When Ba2Ac2Fe4O11 in Cmmm, No. 65 is calculated with r2SCAN+U, the electric field gradient V_zz at Ba is 6.69 ×10²¹ V/m², the (V_xx − V_yy)/V_zz at the Ba site is 0.87, the Ba quadrupolar coupling constant C_Q (absolute value) is 38.2 MHz, the highest ν_NQR(Ba) is 21.3 MHz, the electric field gradient V_zz at Ac is -13.5 ×10²¹ V/m² and the (V_xx − V_yy)/V_zz at the Ac site is 0.10.